Calculations on electrons as charge carriers in MoO6TeZn in P2_12_12 with r2SCAN + SOC yield a Seebeck coefficient (1e+18 cm⁻³ doping, 600 K) of -740 μV K⁻¹, a Seebeck coefficient (1e+19 cm⁻³ doping, 600 K) of -542 μV K⁻¹, a Seebeck coefficient (1e+20 cm⁻³ doping, 600 K) of -345 μV K⁻¹ and a Seebeck coefficient (1e+21 cm⁻³ doping, 600 K) of -161 μV K⁻¹.
With r2SCAN + SOC, we obtain for holes in Bi2Se3 in C2/m (remark: The undoped crystal's own electrons and holes change the coefficient by 10 μV/K or more up to 10¹⁹ per cm³ at 600 K and up to 10²⁰ at 900 K, and the second set's often at heavier doping and lower temperature too. Those values, of which some even have their sign reversed, hang on the gap, and on giving electrons and holes the same relaxation time. r2SCAN usually makes a gap too narrow. HSE06 gives these bands a gap of 0.57 eV) a Seebeck coefficient (1e+18 cm⁻³ doping, 600 K) of -33 μV K⁻¹, a Seebeck coefficient (1e+19 cm⁻³ doping, 600 K) of 412 μV K⁻¹, a Seebeck coefficient (1e+20 cm⁻³ doping, 600 K) of 276 μV K⁻¹ and a Seebeck coefficient (1e+21 cm⁻³ doping, 600 K) of 106 μV K⁻¹.